Within DD-RSH-CAM, the point defect Se_S in rhombohedral molybdenum(IV) sulfide (site 3a, first coordination shell 3 × Mo, average site–Mo distance 2.40 Å) is found to have a sole stable charge state of 0.00 e.
A vanadium-for-Ge substitution in rhombohedral germanium(II) telluride was studied in r2SCAN+rVV10 with HSE06 band edges (remark: this method missed its lab check), where its sole stable charge state equals 0.00 e.
P on As's site in In3AlAs4 [P-43m] (an ordered alloy) was studied in HSE, where its sole stable charge state equals 0.00 e.
The point defect Gd_Ga in GaN (gallium mononitride) was studied in HSE, where its sole stable charge state equals 0.00 e.
Within r2SCAN with HSE06 band edges, the point defect Er_Ga in rhombohedral ZnInGaO4 (IGZO) [R3m] is found to have a sole stable charge state of 0.00 e.
The point defect Ar_i in CuAu-ordered Ga0.5Al0.5As [P-4m2] (ordered alloy) was studied in r2SCAN with HSE06 band edges (remark: a lower state may be missing), where its sole stable charge state equals 0.00 e.
The point defect Y_Ga in GaSb (gallium(III) antimonide) was studied in r2SCAN+rVV10 with HSE06 band edges, where its sole stable charge state equals 0.00 e.
Within r2SCAN with HSE06 band edges, the point defect Pd_i in Si (elemental silicon) (remark: a lower state may be missing; a further charge may be stable) is found to have a sole stable charge state of 0.00 e.
Within DD-RSH-CAM, the point defect Co_Sn in alpha-tin(II) oxide (remark: this method missed its lab check) is found to have a sole stable charge state of 0.00 e.
Within DD-RSH-CAM, the point defect Sb_P in InP (indium monophosphide) is found to have a sole stable charge state of 0.00 e.
Within DD-RSH-CAM, the point defect W_Sb in rhombohedral antimony tritelluride [R-3m] (remark: this method missed its lab check) is found to have a sole stable charge state of 0.00 e.
Within HSE, the point defect P_Sb in AlSb (aluminium antimonide) is found to have a sole stable charge state of 0.00 e.
Within DD-RSH-CAM, the point defect B_Ga in GaP (gallium monophosphide) is found to have a sole stable charge state of 0.00 e.
Within r2SCAN with HSE06 band edges, the point defect Al_B in cubic boron monophosphide is found to have a sole stable charge state of 0.00 e.
The point defect P_Sb in InSb (indium monoantimonide) was studied in HSE (remark: this method missed its lab check), where its sole stable charge state equals 0.00 e.
In on Al's site in zinc-blende AlP [F-43m] was studied in DD-RSH-CAM, where its sole stable charge state equals 0.00 e.
Within HSE, the point defect In_Al in AlAs (aluminium arsenide) is found to have a sole stable charge state of 0.00 e.
The point defect Pb_Sn in ordered inverse spinel dizinc stannate [P4122] was studied in r2SCAN with HSE06 band edges, where its sole stable charge state equals 0.00 e.
The point defect Mg_Zn in ZnTe (zinc telluride) was studied in HSE, where its sole stable charge state equals 0.00 e.
Within DD-RSH-CAM, the point defect Na_i in monoclinic B4C (tetraboron carbide) [Cm] (remark: a lower state may be missing; the carriers may be the host's own; a further charge may be stable; this method missed its lab check) is found to have a sole stable charge state of 1 e.
The point defect C_Ge in Ge (germanium) was studied in HSE (remark: this method missed its lab check), where its sole stable charge state equals 0.00 e.
Within HSE, the point defect Na_i in orthorhombic Si2CN4 (silicon carbodiimide nitride) [Aea2] (remark: a lower state may be missing; the carriers may be the host's own; a further charge may be stable; this method missed its lab check) is found to have a sole stable charge state of 1 e.
The point defect W_Si in zinc-blende Ge0.5Si0.5 was studied in DD-RSH-CAM, where its sole stable charge state equals 0.00 e.
The point defect Gd_In in InAs (indium monoarsenide) was studied in HSE (remark: this method missed its lab check), where its sole stable charge state equals 0.00 e.
C on Si's site in GeSi3 [P-4m2] (an ordered alloy, on the 1c site with 4 Si neighbours at a mean 2.36 Å) was studied in r2SCAN with HSE06 band edges (remark: this method missed its lab check), where its sole stable charge state equals 0.00 e.
The point defect Sb_As in alpha-arsenic(III) selenide (4e Wyckoff site, 3 Se neighbours, mean distance 2.43 Å) was studied in r2SCAN+rVV10 with HSE06 band edges, where its sole stable charge state equals 0.00 e.
Within r2SCAN with HSE06 band edges, the point defect Na_Cu in cubic Cu2O (dicopper oxide) [Pn-3m] is found to have a sole stable charge state of 0.00 e.
Within HSE, interstitial Pd in 2H-WSe2 [P63/mmc] (remark: a lower state may be missing; a further charge may be stable; this method missed its lab check) is found to have a sole stable charge state of 0.00 e.
Within r2SCAN with HSE06 band edges, the point defect Si_Ti in tetragonal lead titanium oxide (remark: a further charge may be stable) is found to have a sole stable charge state of 0.00 e.
Within HSE, the point defect Na_i in paratellurite (tellurium(IV) oxide) (remark: the carriers may be the host's own; a lower state may be missing; a further charge may be stable; this method missed its lab check) is found to have a sole stable charge state of 1 e.
Within HSE, the point defect N_P in cubic ordered InAs0.25P0.75 [P-43m] (ordered alloy) is found to have a sole stable charge state of 0.00 e.
Within HSE, the point defect Ar_i in h-boron nitride [P63/mmc] (remark: a lower state may be missing; this method missed its lab check) is found to have a sole stable charge state of 0.00 e.